Simulation summary

lithium tantalum niobium oxide (Li₂TaNbO₆) (R3̄, no. 148) was studied in HSE06@PBE, where its calculated band gap equals 4.82 eV.

In experiments on LaAlO3 (perovskite, R-3c), the band gap is 5.6 eV. Within HSE06@PBE, cubic LaAlO3 (Pm-3m) is found to have a calculated band gap of 5.11 eV.

Within WC, Ru2NiAl3 (P-3m1) is found to have a calculated band gap of 0.00 eV.

SnGe (R-3m) (+1.5% biaxial strain in the (0001) plane) was studied in DFT (PBEsol), where its calculated band gap equals 0.00 eV.

ordered InTe₀.₅Se₀.₅ (P6₃mc, no. 186) was studied in HSE06@PBE, where its calculated band gap equals 0.67 eV.

Experiment gives unstrained Cs2O (R-3m) a band gap of 2.0 eV. cesium oxide (Cs₂O) (R3̄m, no. 166) (+1.5% uniaxial strain parallel to [11̄00]) was studied in HSE06@PBE, where its calculated band gap equals 1.80 eV.

In the lab, MgO (Fm-3m) shows a band gap of 7.7 eV (approximate). Within PBE0, B3 MgO is found to have a calculated band gap of 5.77 eV.

Within HSE06@PBE, SnGeSe2 (Pmc21) (-1.5% biaxial strain in the (001) plane) is found to have a calculated band gap of 0.80 eV.

Measurements on ScN (Fm-3m) find a band gap of 0.9 eV. Within HSE06 hybrid DFT, h-ScN (P63/mmc) is found to have a calculated band gap of 1.44 eV.

Within DFT (PBEsol), sodium nickel sulfide (NaNiS₂) (C2/c, no. 15) (cell parameters taken from NaNiSe₂) is found to have a calculated band gap of 0.00 eV.

tantalum platinum sulfide (TaPtS₄) (C2/m, no. 12) (pressurized to 4 GPa) was studied in PBE+D3(BJ), where its calculated band gap equals 0.00 eV.

Within TASK, Cd4SSe2Te (Cm) is found to have a calculated band gap of 1.76 eV.